Simulation summary

gaseous RhOF2 (name: difluorooxorhodium) was studied in B2GP-PLYP-D3(BJ)//ωB97X-D3(BJ) (remark: not checked against measurements; a ground state's spin is unsure), where its adiabatic IE equals 10.98 eV.
Within HSE06-D3(BJ)//r2SCAN+rVV10, the reaction [C2H3O2]* + Hf(OiPr)4 → OiPr* + [C2H3O2]Hf(OiPr)3 (Hf(OiPr)4 = tetraisopropoxohafnium) at a full inhibitor layer of acetic acid (bound by AcOH + NH2* → C2H3O2* + NH3; 4.3 per nm²), less one molecule per cell, on amorphous Si3N4 with 4.3 NH2 and 4.3 NH per nm² (1.16 nm² cell) (remark: not checked against measurements; from a constrained structure, not a true saddle; its edge-sharing tetrahedra may be unusually reactive; one patch of a glass that a learned potential made; the slab has a lower form) is found to have a ΔE_TS (vs. separated reactants) of 0.84 eV.
Within RPBE on rescaled r2SCAN geometries, a freestanding 0.63 nm (100) film of molybdenum (Mo) [No. 229] (4 layers of atoms, upper face decorated with ordered hydrogen adatoms (10.1 nm⁻²), J ∥ [011], T = 300 K) (remark: not checked against measurements) is found to have a ballistic Landauer conductance per unit width at μ − E_F = -0.2 eV of 9.48 G₀/nm, a ballistic Landauer conductance per unit width at μ − E_F = -0.1 eV of 8.75 G₀/nm, a ballistic Landauer conductance per unit width at μ − E_F = +0.1 eV of 7.84 G₀/nm and a ballistic Landauer conductance per unit width at μ − E_F = +0.2 eV of 7.09 G₀/nm.
Within HSE06 on r2SCAN geometries, an In atom (bonded to 5 O at 2.04 to 2.40 Å) in a-In–Ga–Zn–O with cation ratio In:Ga:Zn = 5:1:3 (defect-free, melt-quenched sample 4) (remark: such values missed their lab check, which had only other elements; a learned potential made the glass) is found to have a ¹¹⁵In quadrupolar coupling constant C_Q of -312 MHz.
Within HSE06 ΔSCF on r2SCAN+rVV10 geometries, a surface Al atom (bonded to F and 3 O; 1.6 Å below the adsorbate-free surface's top heavy atom) beside intact adsorbed ClF3 on Al2O3 (amorphous, 7.2 surface F per nm²) (at a coverage of 0.90/nm²) (remark: its lab check passed, but had no case like this; one small patch, and a learned potential made the glass; the surface is metastable, as it has a lower form; partly dissociated, with a bond stretched by over 18%; a bond of the surface opens) is found to have a XPS chemical shift of Al 2p3/2 from the substrate component of -0.10 eV.
Within r2SCAN+rVV10, a freestanding HfO2 membrane with (011) faces and 8 cation layers, derived from the polar oIII polymorph (Pca2_1) (polar axis c, in-plane lattice relaxed, with areas as cut, with 1 × (OH⁻ added on the positive face and H⁺ added on the negative face) per 37 Å² cell) (remark: not checked against measurements; sensitive to the arrangement of H; the k-mesh can miss a band edge) is found to have an electron affinity E_vac − E_C (bulk E_C, surface with positive bound polarization charge) of 2.38 eV and a depth of the bulk conduction band minimum below the vacuum level of the negative polar face of 1.36 eV.
The reaction [C2H5O]* + MoO2Cl2 → Cl* + [C2H5O]MoO2Cl at a full inhibitor layer of ethanol (bound by EtOH → C2H5O* + ½ H2; 6.7 per nm²) on clean TiN (100) facet (1.78 nm² supercell, gas pressure 10 Pa) was studied in transition-state theory on rev-vdW-DF2//r2SCAN+rVV10 (remark: not checked against measurements; its electronic state is in doubt; the adsorbed precursor is ionized, so this holds only at about one per cell; with estimated vibrations), where its log10(r_net / s⁻¹) per site at 250 °C, competing reactions neglected equals -14.5, its log10(r_net / s⁻¹) per site at 400 °C, competing reactions neglected equals -11.7 and its log10(r_net / s⁻¹) per site at 550 °C, competing reactions neglected equals -9.9.
Trimethylamine adsorbed on amorphous SiO2 with 4.1 OH/nm² (in-plane cell area 1.45 nm²) was studied in HSE06-D3(BJ)//r2SCAN+rVV10 (remark: not checked against measurements; one patch of a glass that a learned potential made; the slab has a lower form), where its E_ads of the molecule (negative = bound) equals -1.04 eV.
Within ωB97M-V//ωB97X-D3(BJ), the gas-phase dissociation HfCl2(NMe2)2⁺ → HfCl(NMe2)2⁺ + Cl (remark: not checked against measurements) is found to have a reaction energy for dissociation at 0 K of 3.60 eV.
A Ga atom (bonded to 5 O at 1.85 to 2.13 Å) in amorphous form of Ga2O3 (defect-free, melt-quenched sample 2) was studied in LAK on r2SCAN geometries (remark: such values missed their lab check; a learned potential made the glass), where its ⁷¹Ga quadrupolar coupling constant C_Q equals -17.7 MHz.
Within rev-vdW-DF2, the reaction Sc(CH3NC(CH3)NCH2)* → Sc* + CH3NC(CH3)NCH2* on Sc/Si-terminated ScSi(010) (axes c < a < b) (remark: this method puts whole depositions too far uphill; the program warned about an electronic state) is found to have a surface reaction energy ΔE, each adsorbate in its own cell of 1.33 eV.
tetragonal (P42/nmc) Hf0.5Zr0.5O2 with Se on 3.12% of the anion sites (zero pressure, one Hf16Zr16O62Se2 SQS) was studied in r2SCAN meta-GGA (remark: not checked against measurements; the tetragonal cell is distorted, and is tetragonal only on average), where its theoretical energy band gap (counting any defect levels) equals 2.98 eV.
Within HSE06 on r2SCAN geometries, an O atom (bonded to 1 Ga and 3 Zn; 2.82 Å from the defect) at an O vacancy (charge 0; the missing O was bonded to 1 In, 1 Ga and 2 Zn; nearest metals Ga at 1.4 Å, Zn at 1.4 Å, In at 2.5 Å, Zn at 2.7 Å and Zn at 3.4 Å) in a-In–Ga–Zn–O with cation ratio In:Ga:Zn = 1:3:2 (remark: such values missed their lab check; a learned potential made the glass) is found to have a C_Q (e²qQ/h) of ¹⁷O of -2.75 MHz.
Within r2SCAN+rVV10, pyrrole adsorbed on bare C54-TiSi2(001) (adsorbed without dissociation, 0.64/nm²) (remark: not checked against measurements; the thin slab distorts; the surface is metastable, as it has a lower form) is found to have an E_ads (negative for stable adsorption) of -1.33 eV.
Within HSE06 ΔSCF on r2SCAN geometries, an O atom (neighbours Ga at 1.93 Å (which has 4 O), Zn at 1.98 Å (4 O), Zn at 1.99 Å (5 O), In at 2.17 Å (6 O); 2.52 Å from the defect) at an O vacancy (charge 0; the missing O was bonded to 1 In, 1 Ga and 2 Zn; nearest metals Zn at 1.5 Å, Ga at 1.7 Å, In at 1.9 Å, Zn at 2.6 Å and Zn at 3.6 Å) in a-In–Ga–Zn–O with cation ratio In:Ga:Zn = 2:1:2 (remark: not checked against measurements; a learned potential made the glass) is found to have an O 1s BE shift vs. mean O BE of the defect-free film of 0.16 eV.
Within PBEsol ΔSCF on r2SCAN+rVV10 geometries, a B atom (in B2H5; bonded to 3 H and B, and to Si and Ni of the surface) of reacted B2H6 (split into B2H5 (on Ni and Si) and H (on Si)) on pristine (010) facet of Pnma NiSi (smallest lattice constant b) (at a coverage of 0.89/nm²) (remark: its lab check passed, but had no case like this; the thin slab distorts; the surface is metastable, as it has a lower form; other products may be lower) is found to have a B 1s binding energy (referenced to the Fermi level, calibrated to one measured line) of 190.03 eV.
An O atom (bonded to 2 Ga and 1 Zn at 1.82 to 2.01 Å) in amorphous InGaZnO4 of low density (5.53 g/cm³) (defect-free, quenched sample 6) was studied in r2SCAN meta-GGA (remark: such values missed their lab check; a learned potential made the glass), where its C_Q (e²qQ/h) of ¹⁷O equals 4.93 MHz and its asymmetry η_Q of the quadrupole coupling tensor equals 0.81.
a free pair of neutral strontium and antimony atoms (lowest electronic state identified) was studied in scalar-relativistic r2SCAN, where its energy gap between the two lowest electronic configurations found at 2.2 Å equals 0.91 eV, its energy gap between the two lowest electronic configurations found at 2.4 Å equals 0.24 eV, its energy gap between the two lowest electronic configurations found at 2.6 Å equals 0.25 eV and its energy gap between the two lowest electronic configurations found at 2.8 Å equals 0.50 eV.
the gas-phase formation of Y(SiH3)Cl2 and SiH3Cl from YCl3 and Si2H6 by silylation was studied in transition-state theory with Eckart tunneling on PW6B95-D3(BJ)//ωB97X-D3(BJ) (remark: not checked against measurements), where its log10 k at 100 °C (high-pressure limit, k in cm³ molecule⁻¹ s⁻¹) equals -27.9, its log10 k at 200 °C (high-pressure limit, k in cm³ molecule⁻¹ s⁻¹) equals -24.4, its log10 k at 300 °C (high-pressure limit, k in cm³ molecule⁻¹ s⁻¹) equals -22.5 and its log10 k at 400 °C (high-pressure limit, k in cm³ molecule⁻¹ s⁻¹) equals -21.2.
Pd2YSi2 [No. 139] (r2SCAN-optimized geometry) was studied in PBEsol + Boltzmann transport with a constant mean free path (remark: not checked against measurements), where its transverse orbital magnetoresistance Δρ/ρ at Bλ = 100 T nm (averaged over three axes) equals 0.75 %, its transverse orbital magnetoresistance Δρ/ρ at Bλ = 1000 T nm (averaged over three axes) equals 24 %, its orbital Δρ/ρ (B ∥ I, three-axis average, Bℓ = 100 T nm) equals 0.30 % and its orbital Δρ/ρ (B ∥ I, three-axis average, Bℓ = 1000 T nm) equals 12 %.
Within r2SCAN on r2SCAN+rVV10 geometries, a surface Ru atom (bonded to 9 Ru, and to Br of the adsorbate; level with the adsorbate-free surface's top heavy atom; one of 3 alike) beside adsorbed atomic Br on pristine Ru(0001) (at a coverage of 0.99/nm²) is found to have a Ru Bader charge (ground state) of 0.04 e and a final-state Bader charge of Ru, including the core-hole charge of -0.24 e.
Within transition-state theory on HSE06-D3(BJ)//r2SCAN+rVV10 with a CCSD(T) cluster correction, the etch step (*Ge)(*Si)SiCl2 + HCl(g) → (*Ge)SiCl3 + *SiH (HCl breaking the Si-Si back bond; once the site has reacted with 1 Cl2) on Si0.5Ge0.5(100)-(2×1), with one Cl on each dimer atom (1.22 nm² cell) (remark: r2SCAN+rVV10 missed its lab check on barriers; includes the strain of a crowded layer; one random arrangement of the alloy) is found to have a log10 of the rate of passing over the activation barrier in s⁻¹ per available site, gas reactant at 1 Torr, 25 °C of -27.1, a log10 of the rate of passing over the activation barrier in s⁻¹ per available site, gas reactant at 1 Torr, 250 °C of -14.4, a log10 of the rate of passing over the activation barrier in s⁻¹ per available site, gas reactant at 1 Torr, 600 °C of -7.6, a log10 k_ads→TS (s⁻¹) at 25 °C, adsorbed state as reactant of -20.6 and a log10 k_ads→TS (s⁻¹) at 250 °C, adsorbed state as reactant of -7.0.
Within PBEsol on HSE06 geometries, B on Ga's site next to a vacancy of Ga in wurtzite GaN [P63mc] (charge -1, spin 1, about C1 symmetry, nucleus: B with 4 N at 1.60 to 1.66 Å, part of the defect, 1.6 Å from the atom with the most spin) is found to have an a_iso(¹¹B) of -8.23 MHz, a b(¹¹B) (A∥ = a + 2b) of 1.12 MHz, a C_Q(¹¹B) of -0.31 MHz and a net spin within the atom's Voronoi cell of -0.005 electrons.
Within HISS, substitutional N at the O site in a-InGaZnO with In:Ga:Zn = 4:1:1 (O site originally coordinated by four In atoms at 2.05, 2.18, 2.26 and 2.46 Å) (remark: a learned potential made the glass; not checked against measurements, and a related check on crystals missed; one site in one model) is found to have a (-/+) thermodynamic transition level below the conduction band edge of 0.84 eV and a (-/+) thermodynamic transition level above the valence band edge of 2.26 eV.
the gas-phase reaction W(NtBu)2(NMe2)2 + HF → W(NtBu)2F(NMe2) + HNMe2 was studied in ωB97M-V//PBE0-D3(BJ) (remark: not checked against measurements), where its 298 K reaction enthalpy equals -54.8 kJ/mol, its free energy change ΔG for the reaction at 298 K, 1 bar equals -62 kJ/mol, its free energy change ΔG for the reaction at 500 K, 1 bar equals -69 kJ/mol and its free energy change ΔG for the reaction at 700 K, 1 bar equals -75 kJ/mol.
Within r2SCAN+rVV10 with PBEsol's Born charges and ε∞, the perovskite polymorph of LaInO3 (Pnma cell relaxed at zero pressure then held fixed, pseudocubic frame with a ≤ b ≤ c, single-domain state at 0 K) is found to have a total (electronic + ionic) dielectric constant along a of 27.2, a static permittivity in the b direction of 23.1 and a c-axis static dielectric constant of 23.1.
the noncentrosymmetric orthorhombic Pca2₁ polymorph of Hf0.5Zr0.5O2 (stress-free, one Hf16Zr16O64 SQS, monodomain, 1 = long axis, 3 = polarization direction with fluorite as the nonpolar reference) was studied in DFT (PBEsol) (remark: not checked against measurements), where its C44 equals 87 GPa, its C55 equals 89 GPa and its C66 equals 128 GPa.
An O atom (bonded to 2 Si at 1.62 to 1.69 Å with an angle of 140°; 3.4 Å from the defect's centre; 1.0 Å into the amorphous SiO2 from the Si0.75Ge0.25/SiO2 interface at the channel's upper face) at a Si dangling bond (backed by two Si and one Ge) (charge -1; 0.1 Å into the Si0.75Ge0.25 from the Si0.75Ge0.25/SiO2 interface at the channel's upper face) in a stack of HfO2/SiO2 gate stack on Si0.75Ge0.25(001) biaxially strained to Si was studied in r2SCAN ΔSCF on HSE06 geometries (remark: atoms' shifts narrowly missed their lab check; one small model of the interface; the alloy is an ordered stand-in), where its O 1s CLS vs. the average BE in the interior of the defect-free a-SiO2 layer atop the channel equals -1.21 eV.
An O atom (neighbours Ga at 1.80 Å (which has 3 O), Zn at 1.98 Å (5 O), Zn at 1.98 Å (5 O); 2.04 Å from the defect) at an O vacancy holding one H (charge 0; as H on metal; the missing O was bonded to 2 Ga and 1 Zn; nearest metals Ga at 1.6 Å, Ga at 1.8 Å, Zn at 2.1 Å, Ga at 3.2 Å and Ga at 3.3 Å) in amorphous Ga-Zn oxide (Ga:Zn = 2:1) was studied in HSE06 on r2SCAN geometries (remark: not checked against measurements; a learned potential made the glass; this form is never the stable one in HSE06), where its contact hyperfine parameter for O-17 equals -24.0 MHz, its ¹⁷O hyperfine principal value (smallest in magnitude) equals -10.5 MHz, its ¹⁷O hyperfine principal value (intermediate in magnitude) equals -10.8 MHz and its principal ¹⁷O HFCC (largest in magnitude) equals -50.9 MHz.
An O atom (bonded to 2 In and 1 Ga; 3.16 Å from the defect) at an O vacancy (charge 0; the missing O was bonded to 2 Ga and 1 Zn; nearest metals Zn at 1.6 Å, Ga at 1.6 Å, Ga at 1.6 Å, Ga at 3.1 Å and Ga at 3.3 Å) in a-In–Ga–Zn–O with cation ratio In:Ga:Zn = 1:2:1 was studied in LAK on r2SCAN geometries (remark: such values missed their lab check; a learned potential made the glass; the sign means little, as η is near 1), where its C_Q (e²qQ/h) of ¹⁷O equals 3.85 MHz.
electron-impact dissociative attachment of GaCl3(PH3) gas forming GaCl2(PH3) and Cl⁻ was studied in PBE0-D3(BJ)//ωB97X-D3(BJ) (remark: not checked against measurements), where its thermodynamic threshold (T = 0 K) equals 0.76 eV.
epitaxial Zn strained to the in-plane lattice of Au(110) was studied in rev-vdW-DF2 (remark: the same calculation in r2SCAN+rVV10 missed its lab check on wetting; two layers have merged into one denser, buckled layer), where its energy change per atom on transferring metal from its unstrained bulk to monolayer 3 equals -0.19 eV and its energy to add 2 monolayers together from the unstrained bulk metal, per cell with one atom in each equals -0.38 eV.